According to DFT (r2SCAN), B trapped at a vacancy of Zr in ZrN (space group Fm-3m) (remark: not checked against measurements) has a log10 of the vacancy concentration per host atom required to trap 50% of the B at 100 °C of -16.6, a log10 of the vacancy concentration per host atom required to trap 50% of the B at 400 °C of -9.3 and a log10 of the vacancy concentration per host atom required to trap 50% of the B at 800 °C of -5.9.